Computed values

* TiO2 (Fm-3m, #225), at the lattice parameters of ZrO2: GGA-PBEsol modulus of rigidity (Hill average) 56.35 GPa, Hill-averaged Young's modulus 148.0 GPa, second-order elastic constant C11 401.1 GPa, second-order elastic constant C12 -2.49 GPa, second-order elastic constant C44 14.61 GPa [expt.: unstrained TiO2 (phase not stated): shear modulus 111 GPa; unstrained TiO2 (tetragonal): Young's modulus 283 GPa]
* LuAg2 (I4/mmm, #139): WC (remark: doubtful: it includes the strain energy of another functional's geometry) formation energy per atom -0.40 eV per atom
* BaSr3Cr4O12 (P1): PBE+U volume per atom 11.9 Å^3/atom
* Ga2AlAs2Sb (Cm, #8): PET-OMat-S (machine-learned potential) formation energy per atom -0.29 eV per atom